[CCSD(T)//PBE0-D3(BJ)] gas-phase reaction BiH2(OiPr) → BiH3 + Me2CO (remark: not checked against measurements): reaction enthalpy ΔHr at T = 298 K = 43.7 kJ/mol
[ωB97M(2)//PBE0-D3(BJ)] gas-phase reaction Ca(Me-amd)2 + H2O → Ca(OH)(Me-amd) + HMe-amd, Me-amd: N,N'-dimethylacetamidinato (remark: not checked against measurements): reaction enthalpy ΔHr at T = 298 K = 38.3 kJ/mol
[r2SCAN-D4//ωB97X-D3(BJ)] gas-phase reaction CH3CH2SH + Si(CH3)(OSiH3)3 → CH4 + Si(OSiH3)3(SCH2CH3), second reactant: a molecular model of a methyl; surface modeled: a low-k organosilicate (remark: not checked against measurements): enthalpy change of the reaction at 298 K = -57.0 kJ/mol
[ωB97M(2)//PBE0-D3(BJ)] gas-phase reaction Sc(OEt)3 → ScH(OEt)2 + MeCHO (remark: not checked against measurements): reaction enthalpy ΔHr at T = 298 K = 242.2 kJ/mol
[ωB97M-V//PBE0-D3(BJ)] the gas-phase reaction Ge(iPr)Cl3 → GeHCl3 + propene (remark: not checked against measurements): reaction enthalpy ΔHr at T = 298 K = 134.8 kJ/mol, ΔGr at 298 K and 1 bar = 85 kJ/mol, ΔGr at 500 K and 1 bar = 49 kJ/mol, ΔGr at 700 K and 1 bar = 14 kJ/mol
[rev-vdW-DF2//PBE0-D3(BJ)] the gas-phase reaction Al(CH3CH(CH2)CH3)2Cp → Al(CH3CH(CH2)CH3)(CH3)Cp + CH3CHCH2 (remark: not checked against measurements): reaction enthalpy ΔrH at T = 298 K = 76.1 kJ/mol
[ωB97M-V//PBE0-D3(BJ)] gas-phase reaction BMe2(OtBu) → BMe2(OH) + Me2C=CH2 (remark: not checked against measurements): reaction enthalpy ΔHr at T = 298 K = 51.0 kJ/mol, ΔGr at 298 K and 1 bar = -3 kJ/mol, ΔGr at 500 K and 1 bar = -39 kJ/mol, ΔGr at 700 K and 1 bar = -74 kJ/mol
[ωB97M(2)//PBE0-D3(BJ)] the gas-phase reaction AsH2(OMe) → AsH + MeOH (remark: not checked against measurements): reaction enthalpy ΔHr at T = 298 K = 141.0 kJ/mol
[PBE0-D3(BJ)//ωB97X-D3(BJ)] gas-phase reaction Hf(CH3)2Cp2 + HOSiH2OSiH2OH → Hf(OSiH2OSiH2OH)(CH3)2Cp + CpH, second reactant: a molecular model of a pair of neighbouring silanols; surface modeled: silica (remark: not checked against measurements; the new group bends back onto the metal, which a surface may not allow): enthalpy change of the reaction at 298 K = -14.0 kJ/mol
[RPBE//PBE0-D3(BJ)] the gas-phase reaction AlH(CH3)2 → Al(CH3)2 + H (remark: not checked against measurements): reaction enthalpy ΔrH at T = 298 K = 325.3 kJ/mol
[ωB97M-V//PBE0-D3(BJ)] gas-phase reaction Si(nPr)Cl3 + HF → Si(nPr)FCl2 + HCl: reaction enthalpy ΔHr at T = 298 K = -48.7 kJ/mol, ΔGr at 298 K and 1 bar = -49 kJ/mol, ΔGr at 500 K and 1 bar = -50 kJ/mol, ΔGr at 700 K and 1 bar = -50 kJ/mol
[r2SCAN-D4//PBE0-D3(BJ)] gas-phase reaction CH3C(CH3)2CH3 → CH3C(CH2)(CH3)CH3 + H (remark: not checked against measurements): reaction enthalpy ΔrH at T = 298 K = 407.2 kJ/mol
[ωB97M-V//PBE0-D3(BJ)] the gas-phase reaction TaCl5 + SiH4 → TaHCl4 + SiH3Cl (remark: not checked against measurements): reaction enthalpy ΔHr at T = 298 K = 30.4 kJ/mol, ΔGr at 298 K and 1 bar = 22 kJ/mol, ΔGr at 500 K and 1 bar = 16 kJ/mol, ΔGr at 700 K and 1 bar = 10 kJ/mol
[PW6B95-D3(BJ)//ωB97X-D3(BJ)] vapor-phase conversion of TaF5 and AlH(CH3)2 into TaHF4 and Al(CH3)2F by exchange of ligands (remark: not checked against measurements): enthalpy change of the reaction at 298 K = -26.0 kJ/mol
[PBE0-D3(BJ)] the gas-phase reaction Rh(allyl)3 + H2 → Rh(allyl)2H + propene (remark: not checked against measurements): reaction enthalpy ΔHr at T = 298 K = 8.6 kJ/mol, reaction entropy change at 298 K, 1 bar = 74 J/(mol K)
[r2SCAN-D4//ωB97X-D3(BJ)] vapor-phase conversion of IrCl3 and BH3 into IrHCl2 and BH2Cl by exchange of ligands (remark: not checked against measurements; strong spin-orbit coupling is left out): enthalpy change of the reaction at 298 K = -119.0 kJ/mol